[HSE] SrRhGa (P4/nmm): N(E) within ~0.2 eV of E_F = 0.174 states/eV per atom
[HSEsol] Ru₃Rh (Imm2), (100) surface plane, 8.1-Å-thick slab: work function φ = 4.5 eV
[r²SCAN] Y₃PS₂ (P3̄m1), (101̄0) surface plane, 13.5-Å-thick slab: surface energy σ = 1.3 J/m^2
[GGA-PBEsol] Sc₃Pd₂In₃ (P6̄2m): minimum optical phonon frequency ω_min at the Γ point (imaginary modes negative) = 75.35 cm^-1
[HISS] VRh₂Ga (I4/mmm), (100) surface plane, 3.9-Å-thick slab: work function φ = 4.7 eV
[LDA] Rb₃RhH₆ (Fm3̄m), Sr incorporated on the Rb sublattice (SrRb) (6-fold site), 1 of 12 replaced (remark: doubtful: it includes the strain energy of another functional's geometry): substitution energy E_sub = 0.7 eV
[GGA-PBEsol] Na₂TiTeO₆ (R3̄), (112̄0) surface plane, 10.8-Å-thick slab: EA = 4.8 eV
[r²SCAN] MgLaGa₂Al (I4̄m2), (100) surface plane, 10.8-Å-thick slab: nearest-neighbor distance averaged over all atoms = 2.727 angstrom, height difference between the highest and lowest nuclei in the film = 9.315 angstrom, shortest nearest-neighbor distance = 2.498 angstrom